DFT results

With r2SCAN+rVV10, we obtain for the reaction Ru(PhEt)(Et-chd) → Ru(PhEt)* + Et-chd (Ru(PhEt)(Et-chd) = (1-ethyl-1,4-cyclohexadiene)(ethylbenzene)ruthenium) on Cu2O(100) with 5.6 bridging OH/nm² (model of native copper oxide) (in-plane cell area 1.43 nm²) (remark: this method missed its lab check on barriers; a higher saddle may lie on the way; a lower path may exist; crowded by its periodic images) an activation barrier from the adsorbed state of 2.49 eV.